Ge2Si2C in Imm2, #44, (100) in-plane biaxial strain of -2.4% | PET-OMat-S (machine-learned potential) | strain energy 12.71 meV per atom | mean in-plane stress σ∥ (positive = tensile) -4.911 GPa
HfGa2-type TiAl2, (001) in-plane biaxial strain of +1% | MEAM (force field) | strain energy 2.072 meV per atom | mean in-plane stress σ∥ (positive = tensile) 1.984 GPa
TiCuB in P-3m1, #164, (0001) in-plane biaxial strain of +3% | PET-MAD-S 1.6 (machine-learned potential) | strain energy 16.82 meV per atom | mean in-plane stress σ∥ (positive = tensile) 7.439 GPa
TaNb11 in Immm, #71, (010) in-plane biaxial strain of -1% | MACE-MPA-0 (machine-learned potential) | strain energy 2.477 meV per atom | mean in-plane stress σ∥ (positive = tensile) -2.337 GPa
Cs2NaZnF6 in Fm-3m, #225, (111) in-plane biaxial strain of +0.5% | HSE | strain energy 0.187 meV per atom | mean in-plane stress σ∥ (positive = tensile) 0.345 GPa
SnSSe in P63mc, #186, (0001) in-plane biaxial strain of +3% | PET-OMat-S+D3(BJ) (machine-learned potential) | strain energy 16.25 meV per atom | mean in-plane stress σ∥ (positive = tensile) 3.242 GPa
K2Fe2AlGaH12 in C2, #5, (001) in-plane biaxial strain of -1.5% | PET-OMAD-S+D3(BJ) (machine-learned potential) | strain energy 1.222 meV per atom | mean in-plane stress σ∥ (positive = tensile) -1.393 GPa
Pd12AuSn3 in P4/mmm, -2% uniaxial strain along [001] | PET-OMat-S (machine-learned potential) | strain energy 1.481 meV per atom | stress along the uniaxial loading direction (positive for tension) -1.393 GPa
TaWMo2Co12 in P-6m2, #187, (0001) in-plane biaxial strain of -1% | EAM (force field) | strain energy 2.750 meV per atom | mean in-plane stress σ∥ (positive = tensile) -3.710 GPa
Ag3NO3Se in R3c, +0.5% uniaxial strain along [1-100] | GGA-PBEsol | strain energy 0.027 meV per atom | stress along the uniaxial loading direction (positive for tension) 0.136 GPa
K2NaGeOF5 in I4mm, #107, (110) in-plane biaxial strain of +0.75% | MACE-MPA-0+D3(BJ) (machine-learned potential) | strain energy 0.437 meV per atom | mean in-plane stress σ∥ (positive = tensile) 0.633 GPa
PbZrO3 in Pbam, +2% biaxial strain in the (001) plane | PET-OMat-S (machine-learned potential) | strain energy 6.837 meV per atom | mean in-plane stress σ∥ (positive = tensile) 3.444 GPa
BaSr2RuSb2O6 in P3m1, +3% biaxial strain in the (0001) plane, other dimensions held | PET-MAD-S 1.6 (machine-learned potential) | strain energy 15.87 meV per atom | mean in-plane stress σ∥ (positive = tensile) 4.935 GPa
W6Cu7 in R-3m, #166, +1% uniaxial strain parallel to [1-100] | SevenNet-0 (machine-learned potential) | strain energy 0.066 meV per atom | stress along the uniaxial loading direction (positive for tension) 0.981 GPa
MoSe2 in P21/m, -1.2% biaxial strain in the (001) plane | r²SCAN+D3(BJ) | strain energy 4.085 meV per atom | mean in-plane stress σ∥ (positive = tensile) -2.506 GPa
Co5Ga4Al in P4/mmm, +1.5% uniaxial strain along [110] | r²SCAN+rVV10 | strain energy 2.356 meV per atom | stress along the uniaxial loading direction (positive for tension) 4.198 GPa
half-Heusler NiMnSb in F-43m, +1.5% biaxial strain in the (001) plane | PET-OMat-S (machine-learned potential) | strain energy 3.789 meV per atom | mean in-plane stress σ∥ (positive = tensile) 2.381 GPa
alpha-strontium metasilicate, (010) in-plane biaxial strain of -0.5% | r²SCAN | strain energy 0.431 meV per atom | mean in-plane stress σ∥ (positive = tensile) -0.741 GPa
TiRu6Si5 in Cmmm, +0.5% uniaxial strain along [010] | MACE-MPA-0 (machine-learned potential) | strain energy 0.312 meV per atom | stress along the uniaxial loading direction (positive for tension) 1.555 GPa
RbVBr6 in F-43m, #216, +4.5% uniaxial strain parallel to [001] | vdW-DF-cx | strain energy 2.060 meV per atom | stress along the uniaxial loading direction (positive for tension) 0.494 GPa
HfMnCoPt in Pmmm, #47, (001) in-plane biaxial strain of +0.5% | MACE-MPA-0 (machine-learned potential) | strain energy 0.601 meV per atom | mean in-plane stress σ∥ (positive = tensile) 1.288 GPa
Ga3AlP2As2 in Fmm2, #42, (100) in-plane biaxial strain of +1% | GFN1-xTB (tight binding) | strain energy 1.806 meV per atom | mean in-plane stress σ∥ (positive = tensile) 1.267 GPa
FeSi-type RuGe, +1.5% uniaxial strain parallel to [001] | r²SCAN+rVV10 | strain energy 1.482 meV per atom | stress along the uniaxial loading direction (positive for tension) 2.187 GPa
TiNi5Cu2 in I4/mmm, #139, +1.6% (001) biaxial strain, out-of-plane dimension fixed | GGA-PBEsol | strain energy 7.269 meV per atom | mean in-plane stress σ∥ (positive = tensile) 6.375 GPa